Crystal & Symmetry & System & Theory & Mean distance to the nearest neighbour [Å] & Distance between the film's outermost nuclei [Å] & Shortest distance between two atoms [Å] \\
\hline
PbCdTe2 & R-3m & (11-20) surface, 6.6 Å film & PBEsol & 2.918 & 4.569 & 2.804 \\
beta-HgCu2I4 & I-42m & (101) face, film 16.2 angstroms in thickness & r2SCAN & 2.601 & 15.51 & 2.514 \\